When hafnium(IV) selenide [Pa-3, no. 205] is calculated with rVV10 (remark: doubtful: it includes the strain energy of another functional's geometry), the total energy relative to the octahedrally coordinated 1T polytype is 268.0 meV/atom.
When hafnium(IV) sulfide [Pa-3, no. 205] is calculated with PBE+D3(BJ), the total energy relative to the octahedrally coordinated 1T polytype is 242.7 meV/atom.